DFT results

amorphous In-Zn oxide (In:Zn = 1:5), Zn atom (with a share of the trapped electrons; neighbours O at 1.94, 1.95 and 2.07 Å; nearest metal Zn at 2.42 Å; 4.34 Å from the defect) at interstitial H (charge -1; as a hydroxyl; nearest metals Zn at 2.4 Å, Zn at 2.4 Å, In at 2.6 Å, Zn at 2.7 Å and In at 2.9 Å) by DFT-r2SCAN (remark: a learned potential made the glass; it may ionize in a larger cell; metals trap two of the electrons, and in HSE06 such forms are almost never as stable as charge +1) -> gain of s electrons in the atom's sphere (relative to the same atom without the defect) 0.05